Calculated properties

Mg₅PdAl (#123) by DFT (PBEsol) -> heat of formation -0.21 eV atom⁻¹
InO (#139) by PET-OMAD-S+D3(BJ) (machine-learned potential) -> mean atomic volume 17.9 Å³/atom
W₂RuNi (#139), constrained to the W₂RuPt lattice by DFT (PBEsol) -> ρ0λ averaged over transport directions 9.168 10⁻¹⁶ Ω m², in-plane ρλ product 8.572 10⁻¹⁶ Ω m², ρλ figure of merit for c-axis transport 10.65 10⁻¹⁶ Ω m²
Ti₃Pt₄ (#139), [100] axis strained uniaxially by -0.8% by MEAM (force field) -> E(ε) − E(0) 0.125 meV per atom, uniaxial stress (+ tensile, − compressive) -0.295 GPa
TlSe-type TlInTe2 (I4/mcm) by DFT (r2SCAN) -> calculated bandgap 0.92 eV [experiment: band gap 0.86 eV (indirect)]
rhombohedral Sb (R-3m), +1% biaxial strain in the (11-20) plane by hybrid DFT (HSE06) (remark: doubtful: the k-mesh, or the interpolation on it, may be too coarse) -> density of states N(E) averaged over approximately EF ± 0.2 eV 0.047 states/eV per atom
rock-salt ScS, [110] axis strained uniaxially by +1.2% by TPSS -> density of states N(E) averaged over approximately EF ± 0.2 eV 0.520 states/eV per atom, ⟨vF⟩ 7.368 10⁵ m/s
rhombohedral BiAlO₃ by SCAN -> calculated bandgap 3.25 eV
CsCdTlCl₆ (#149), (0001) in-plane biaxial strain of -0.75% by r2SCAN50+SOC -> calculated bandgap 6.52 eV
MnGaO₃ (#194) by DFT (r2SCAN) -> net magnetic moment μ 0.80 Bohr magnetons per atom
Hf₃TiCN₃ (#156) by DFT (PBEsol) -> wavenumber of the lowest-lying optical phonon at the Brillouin zone centre (negative if imaginary) 84.41 cm⁻¹, 300 K lattice-scattering resistivity in the basal plane 35.01 μΩ cm, phonon-limited electrical resistivity ρc at room temperature 13.58 μΩ cm, electron-phonon interaction constant lambda 0.425, mean free path of electrons at room temperature 6.825 nm
ZnMoN2 (P63/mmc) by PET-MAD-S 1.6+D3(BJ) (machine-learned potential) -> incompressibility 287 GPa
Sc₃ZnAl₂ (#123) by PET-MAD-S 1.6 (machine-learned potential) -> mean atomic volume 19.0 Å³/atom
La3FeBi (R3m) by hybrid DFT (HSE06) (remark: without LO-TO splitting) -> maximum zone-center phonon frequency (no LO-TO splitting) 138 cm⁻¹
Ta₄VCN₄ (#156) by DFT (PBEsol) -> bulk resistivity at room temperature 27.5 μΩ cm
Mo₂IrAl₉ (#149) by r2SCAN+SOC -> heat of formation -0.32 eV atom⁻¹
TiRuGe (P63/mmc) by SCAN+rVV10 -> heat of formation -0.69 eV atom⁻¹
Ti₃Mo₂Cu (#123) by DFT (r2SCAN) -> ρλ figure of merit for c-axis transport 13.42 10⁻¹⁶ Ω m²
Ba₂LaTaO₆ (#148), (0001) in-plane biaxial strain of -2% by PET-OMat-S (machine-learned potential) -> mean atomic volume 16.3 Å³/atom
TiNi4Cu (F-43m) by DFT (PBEsol) -> mean atomic volume 11.5 Å³/atom
Rb3SO4F (P-43m) by hybrid DFT (HSE06) -> mean atomic volume 20.2 Å³/atom
SnHfO₃ (#160) by DFT (PBEsol) -> wavenumber of the lowest-lying optical phonon at the Brillouin zone centre (negative if imaginary) 121.2 cm⁻¹, average ε∞ 5.846, static refractive index n(0) averaged over directions 2.418, Δn (ne − no) -0.083
Sb₂SSeTe (#11), (010) in-plane biaxial strain of +3% by HSE06+D3(BJ) -> mean atomic volume 28.2 Å³/atom
GaPS₂TeSe (#1) by DFT (PBEsol) -> directionally averaged hole effective mass (harmonic mean) 0.647 mₑ, Hill-averaged shear modulus GH 13.59 GPa, E_Hill 33.69 GPa, VRH Poisson's ratio 0.240, longitudinal sound speed in the polycrystalline material 3.133 km s⁻¹
TiTaW2Si2 (Fmm2) by DFT (PBEsol) -> incompressibility 240 GPa
Cu2CdSiSe4 (Pmn21), +2.25% shear strain between [100] and [001] by SCAN0 -> calculated bandgap 2.44 eV
MoV4 (P-1) by r2SCAN+SOC -> density of states N(E) averaged over approximately EF ± 0.4 eV 1.289 states/eV per atom
Ti₄C₂PS (#187) by optB88-vdW (remark: doubtful: it includes the strain energy of another functional's geometry) -> heat of formation -1.26 eV atom⁻¹
In₂GaAlAs₃P (#8), (001) in-plane biaxial strain of -1% by DFT (PBEsol) -> wavenumber of the lowest-lying optical phonon at the Brillouin zone centre (negative if imaginary) 46.48 cm⁻¹
RbKCdS2 (I-4m2) by PET-OMat-S (machine-learned potential) -> heat of formation -0.73 eV atom⁻¹
HgCd₃Se₂Te₂ (#35) by LAK (remark: doubtful: it includes the strain energy of another functional's geometry) -> heat of formation -0.53 eV atom⁻¹
YNi₂Ga₄ (#139) by hybrid DFT (HSE06) (remark: without LO-TO splitting) -> maximum zone-center phonon frequency (no LO-TO splitting) 258 cm⁻¹